Compound & Symmetry & Case & Method & Remark & Result \\
\hline
a 3-atom Sn cluster on bare RuAl(110) & - & lowest form found, unreacted with the surface & GGA-PBEsol & the same calculation in r2SCAN+rVV10 missed its lab check; the program warned about an electronic state & binding energy per atom against free atoms (positive if bound) 4.68 eV \\
gaseous ZnF(NH2) & - & name: amidofluorozinc & binary-encounter-Bethe (BEB) theory on G0W0 levels//ωB97X-D3(BJ) & not checked against measurements & total electron-impact ionization cross section at 100 eV 6.81 Å²; total electron-impact ionization cross section at 200 eV 6.22 Å²; total electron-impact ionization cross section at 500 eV 4.24 Å²; total electron-impact ionization cross section at 1000 eV 2.77 Å² \\
a-InZnO (In:Zn = 1:2) & - & O atom (bonded to 2 In and 2 Zn; 2.93 Å from the defect) at an O vacancy (charge 0; the missing O was bonded to 1 In and 3 Zn; nearest metals Zn at 1.7 Å, In at 2.4 Å, Zn at 2.4 Å, Zn at 2.7 Å and Zn at 3.0 Å) & LAK on r2SCAN geometries & such values missed their lab check; a learned potential made the glass & quadrupole coupling C_Q of ¹⁷O -1.64 MHz \\
a-GaZnO (Ga:Zn = 1:5) & - & O atom (bonded to 4 Zn; 3.77 Å from the defect) at interstitial H (charge -1; as a hydroxyl; nearest metals Zn at 2.4 Å, Ga at 2.4 Å, Zn at 2.5 Å, Zn at 2.7 Å and Zn at 2.7 Å) & HSE06 on r2SCAN geometries & such values missed their lab check; a learned potential made the glass; metals trap two of the electrons, and in HSE06 such forms are almost never as stable as charge +1; includes a lasting rearrangement of the glass & quadrupole coupling C_Q of ¹⁷O 2.32 MHz \\
m-HfO₂ (1̄11) slab in vacuum (P21/c, 6 cation layers) & - & with 2 H2O taken up on each face, doped with 2 Al for Hf and 1 O vacancy per 44 Å² cell, dopants in the second cation layer & one-shot HSE06 on r2SCAN+rVV10 orbitals and geometries & not checked against measurements & solution energy (taking up corundum and giving off monoclinic HfO2) 1.115 eV per Al \\
isolated Os adatom on Cl-passivated Si(111) with one Cl per top-layer Si atom & - & - & rev-vdW-DF2 & the same calculation in r2SCAN+rVV10 missed its lab check on metal adatoms; the adatom is metastable, as it's lower once it enters or rearranges the surface; it lies within the top layers, so is no ordinary adatom & adsorption energy from the free atom (negative if bound) -5.329 eV \\
wurtzite AlN & P63mc & Be on Al's site next to Ge on Al's site, charge -1, spin 1/2, about Cs symmetry, nucleus: Al with 4 N at 1.89 to 1.91 Å, 2.94 Å from the atom with the most spin, mean of 2 alike, the higher in isotropic coupling's size of 2 such & r2SCAN on HSE06 geometries & this charge is never the stable one & quadrupole coupling eQVzz/h of ²⁷Al -2.01 MHz; net spin on the atom (in its Voronoi cell) 0.030 electrons \\
monoclinic HfO2 & P21/c & C on O's site next to S on O's site, charge -1, spin 1/2, on the O site with 4 Hf at a mean 2.20 Å and the O site with 3 Hf at a mean 2.08 Å, about C1 symmetry, nucleus: Hf with 6 O at 2.08 to 2.31 Å and 1 C at 2.17 Å, 2.17 Å from the atom with the most spin & PBEsol on HSE06 geometries & this charge is never the stable one & net spin on the atom (in its Voronoi cell) 0.087 electrons \\
amorphous InGaZnO4 with 6.9 OH per nm² & - & band of the O-H stretch of OH bonded to Ga (one mode per cell) at the reacting site before the step O-SiH3* + H2O → O-SiH2(OH)* + H2 (earlier: SiH3(NiPr2) binds at O-H and loses NiPr2 as HNiPr2), 1.2 nm² cell & rev-vdW-DF2 & not checked against measurements; one small patch, and a learned potential made the glass & infrared intensity (per cell, field normal to the surface) 3.3 km/mol \\
amorphous oxide with a metal composition of In:Ga:Zn = 4:1:1 & - & O atom (bonded to 1 In, 1 Ga and 1 Zn; 3.25 Å from the defect) at an O vacancy holding one H (charge +1; as H on metal; the missing O was bonded to 2 In, 1 Ga and 1 Zn; nearest metals Ga at 1.6 Å, Zn at 2.1 Å, In at 2.4 Å, In at 2.5 Å and Ga at 3.2 Å) & HSE06 on r2SCAN geometries & such values missed their lab check; a learned potential made the glass & quadrupole coupling C_Q of ¹⁷O 5.38 MHz \\
SiH₃ adsorbed on (100)-oriented, Co/Si-terminated CoSi after prior adsorption of 6.8 CH₃ per nm² & - & 1.17 nm² cell & rev-vdW-DF2 & this method missed its lab check on clean surfaces & formation energy (against SiH4(g) and H2(g)) -0.63 eV; change in adsorption energy from the clean surface (positive if weaker) 0.58 eV \\
substitutional manganese impurity on a host site 3.9 Å below the stepped (101̄5) face of ruthenium & - & - & BEEF-vdW on rescaled rev-vdW-DF2 geometries & the same calculation in rev-vdW-DF2 missed its lab check on pure metals & substitution energy (Mn taken from a free Mn atom, Ru returned to solid Ru) -3.34 eV \\
a-InZnO (In:Zn = 2:1) & - & In atom (bonded to 6 O; 3.92 Å from the defect) at an O vacancy holding one H (charge +1; as H on metal; the missing O was bonded to 3 In and 1 Zn; nearest metals In at 2.1 Å, Zn at 2.4 Å, In at 2.6 Å, In at 2.7 Å and In at 3.0 Å) & LAK on r2SCAN geometries & such values missed their lab check, which had only other elements; a learned potential made the glass; includes a lasting rearrangement of the glass & quadrupole coupling C_Q of ¹¹⁵In -151 MHz \\
Cl/Au(100) with 11.9 Cl atoms nm⁻² adsorbed on the originally clean surface & - & 1.34 nm² cell & r2SCAN+rVV10 & a rebuilt layer, which a real surface needn't reach & mean Bader charge before the modification (surface Au bonded to 1 Cl of the added atoms) -0.05 e; mean Bader charge after the modification (surface Au bonded to 1 Cl of the added atoms) 0.17 e; mean length of the intact back bonds to Au before the modification (surface Au bonded to 1 Cl of the added atoms) 2.890 Å; mean length of the intact back bonds to Au after the modification (surface Au bonded to 1 Cl of the added atoms) 2.890 Å \\
zinc-blende GaAs & F-43m & Be on Ga's site next to Sn on Ga's site, charge 0, Cs symmetry, atom: the defect's Be, with 4 As as neighbours & r²SCAN & - & on-site force constant (stiffest axis, with all other atoms held) 7.15 eV/Å²; on-site force constant (middle axis, with all other atoms held) 7.06 eV/Å²; on-site force constant (softest axis, with all other atoms held) 6.52 eV/Å² \\
amorphous In-Ga-Zn oxide (In:Ga:Zn = 5:1:6) & - & Zn atom (with a share of the trapped electrons; neighbours O at 1.94, 1.95 and 2.03 Å; nearest metal In at 2.50 Å; 3.86 Å from the defect) at an O vacancy holding one H (charge -1; as H on metal; the missing O was bonded to 3 In and 1 Zn; nearest metals Zn at 1.7 Å, In at 1.9 Å, In at 2.7 Å, Zn at 3.1 Å and In at 3.2 Å) & HSE06 on r2SCAN geometries & such values missed their lab check; a learned potential made the glass; metals trap two of the electrons, and in HSE06 such forms are almost never as stable as charge +1 & quadrupole coupling C_Q of ⁶⁷Zn 10.6 MHz; field-gradient asymmetry η 0.87 \\
monoclinic ZrO₂ & - & oxygen-niobium pair (Oᵢ–Nb_Zr), charge 0, spin 1/2, about C1 symmetry, nucleus: Zr with 8 O at 2.07 to 2.36 Å, 2.12 Å from the atom with the most spin & DD-PBE0 on HSE06 geometries & this charge is never the stable one & quadrupole coupling eQVzz/h of ⁹¹Zr 26.3 MHz; net spin on the atom (in its Voronoi cell) -0.017 electrons \\
Ge & - & interstitial phosphorus atom, charge -1, no free-carrier scattering, 1e20 defects/cm³, 300 K, relaxation-time approximation & PBEsol (partly with r2SCAN force constants) + T-matrix and Boltzmann transport & the same calculation in r2SCAN missed its lab check on dopants that give free carriers; rough, as its electronic state depends on the k-points; the host's gap nearly or wholly closes in this functional; rough, as an atom is too loosely held to be harmonic; sensitive to a small gap between the defect's levels & phonon frequency (below which 50% of the heat is carried) 0.89 THz; phonon mean free path (below which 50% of the heat is carried) 240 nm \\
α-cristobalite SiO2(101) with 4.9 single silanols per nm² & - & band of the bend of CH bonded to two C and Ru (mixed with the C-C stretch of CH bonded to two C and Ru; the highest in wavenumber of 6 such; 2 modes per cell) at the reacting site after the step O-H* + RuCpEt(CO)2 → O-Ru(C5H5)(CO)2* + C2H6, 1.6 nm² cell & rev-vdW-DF2 & not checked against measurements; the product may have lower forms & infrared intensity (per cell, field normal to the surface) 6.2 km/mol \\
CH₃CHI adsorbed on Rh(111) precovered with hexafluoroacetylacetonate at 1.3 per nm² & - & 1.57 nm² cell, hfac: hexafluoroacetylacetonate & optB88-vdW//rev-vdW-DF2 & the same calculation in rev-vdW-DF2 missed its lab check on clean surfaces & formation energy (against CH4(g), HI(g) and H2(g)) 0.02 eV \\
a-InGaO (In:Ga = 3:1) & - & In atom (bonded to 6 O; 2.83 Å from the defect) at an O vacancy holding two H (charge +2; as one H on metal and a hydroxyl; the missing O was bonded to 4 In; nearest metals In at 2.2 Å, In at 2.2 Å, In at 2.2 Å, In at 2.7 Å and In at 3.8 Å) & LAK on r2SCAN geometries & such values missed their lab check, which had only other elements; a learned potential made the glass & quadrupole coupling C_Q of ¹¹⁵In 254 MHz \\
attack of two HF molecules in water that cleaves the Si–O bond of Si(OH)F₂-OSi(OH)₃ (a molecular model of SiO₂) & - & 3 further explicit waters, etchant at 1 mol/L, its parts already together, associative path & ωB97M-V/SMD//B3LYP-D4 & this method missed its lab check & gas-phase electronic part of the Gibbs energy barrier at 25 °C -15.0 kJ/mol; continuum solvation part of the Gibbs energy barrier at 25 °C -24.3 kJ/mol; zero-point part of the Gibbs energy barrier at 25 °C 13.4 kJ/mol; thermal enthalpy part of the Gibbs energy barrier at 25 °C -2.8 kJ/mol; entropic (-TΔS) part of the Gibbs energy barrier at 25 °C 62.1 kJ/mol \\
monoclinic (P21/c) ZrO2 with La on 6.25% of the cation sites and compensating vacancies on 1.56% of the O sites & - & clamped to the polar phase's (001) plane at +2% biaxial strain, in its own lowest orientation, one quasi-random Zr30La2O63 cell & r2SCAN+rVV10 & - & mean in-plane stress (positive if tensile) -0.2 GPa \\
F_O in amorphous In-Zn oxide (In:Zn = 1:5) & - & mean over sites & HISS & a learned potential made the glass; not checked against measurements; a lower hop is often missed; one hop doesn't show how mobile it is; the sites that gave a value needn't be typical & lowest single-hop barrier (charge +1, F moves to another place) 1.65 eV \\